First-principles data

With PBEsol, we obtain for silicon atoms randomly occupying nickel lattice sites in nickel monosilicide (NiSi) (Pnma, no. 62) (concentration 24% on the nickel sublattice, 12.0 per 100 sites overall) (remark: many defects may have changed form on relaxing; a cell changed shape, which a film might not allow) a typical nearest-neighbour Ni–Ni separation of 2.41 Å, a typical interatomic distance from nickel to the closest silicon atom of 2.26 Å and a typical nearest-neighbour Si–Si separation of 2.48 Å.